{"compound": "M-phase (P21/c) HfO₂ (111) film with 5 layers of metal ions and vacuum on both sides", "system": "after adsorption of 6 H₂O per 49 Å² on each of the two surfaces", "method": "r2SCAN+rVV10", "remark": "not checked against measurements; some molecules are loosely bound and turn easily; sensitive to the arrangement of H; the k-mesh can miss a band edge", "electron affinity (from the bulk band edge, mean of both faces) [eV]": 1.46}
{"compound": "free-standing rutile (P42/mnm) TiO₂(100) slab with 6 cation layers", "system": "2×2 cell, with 1 × (O replaced by 2 F) on each face per 54 Å² cell", "method": "one-shot HSE06 on r2SCAN+rVV10 orbitals and geometries", "remark": "not checked against measurements; one-shot gaps come out too wide in this compound; the k-mesh can miss a band edge", "electron affinity (face with the higher vacuum level) [eV]": 4.63, "electron affinity (face with the lower vacuum level) [eV]": 4.60, "theoretical band gap (counting any surface states) [eV]": 4.2}
{"compound": "a free-standing (001) film of 6 cation layers cut from tetragonal (P42/nmc) ZrO2", "system": "indexed on a 3.6 × 3.6 × 5.2 Å cell, at +3% biaxial strain, bare, held to its symmetry", "method": "one-shot HSE06 on r2SCAN+rVV10 orbitals and geometries", "remark": "not checked against measurements; keeps its phase only while its symmetry is held; the k-mesh can miss a band edge", "electron affinity (from the bulk band edge, mean of both faces) [eV]": 3.23}
{"compound": "slab model of the orthorhombic Pca21 Hf₀.₅Zr₀.₅O₂ (010) surface (free-standing, 3 cation layers)", "system": "polar axis: c, ordering: alternate Hf and Zr planes, adsorbates: none", "method": "HSE06 on r2SCAN+rVV10 geometries", "remark": "not checked against measurements; it may have no barrier to the lower form; only metastable; the k-mesh can miss a band edge", "electron affinity (from the bulk band edge, face with the higher vacuum level) [eV]": 2.92, "electron affinity (from the bulk band edge, face with the lower vacuum level) [eV]": 2.81}
{"compound": "freestanding (0001)-oriented α-Al₂O₃ (corundum structure, R-3c) film 8 cation layers thick", "system": "indexed in a 4.8 × 4.8 × 13.0 Å basis, double-sided H₂O adsorption, 2 per side per 20 Å² cell", "method": "one-shot HSE06 on r2SCAN+rVV10 orbitals and geometries", "remark": "not checked against measurements; some molecules are loosely bound and turn easily; sensitive to the arrangement of H; the k-mesh can miss a band edge", "electron affinity (from the bulk band edge, mean of both faces) [eV]": 0.05}
{"compound": "a free-standing (10-10) film of 6 cation layers cut from wurtzite (P63mc) ZnO", "system": "2×1 cell, with 5 H2O taken up on each face per 34 Å² cell", "method": "r2SCAN+rVV10", "remark": "not checked against measurements; some molecules are loosely bound and turn easily; sensitive to the arrangement of H; the k-mesh can miss a band edge", "electron affinity (from the bulk band edge, mean of both faces) [eV]": 5.14}
{"compound": "β-Ga₂O₃ film (C2/m phase, (100) orientation, free-standing, 6 cation layers)", "system": "Miller indices referred to a 12.2 × 3.0 × 5.8 Å cell, clean surface", "method": "one-shot HSE06 on r2SCAN+rVV10 orbitals and geometries", "remark": "not checked against measurements; the k-mesh can miss a band edge", "electron affinity (from the bulk band edge, mean of both faces) [eV]": 4.06}
{"compound": "(210)-cut slab of B1-MgO (Fm-3m) with 14 cationic layers and vacuum on both sides", "system": "pristine surface", "method": "one-shot HSE06 on r2SCAN+rVV10 orbitals and geometries", "remark": "not checked against measurements; the k-mesh can miss a band edge", "electron affinity (from the bulk band edge, mean of both faces) [eV]": -0.21}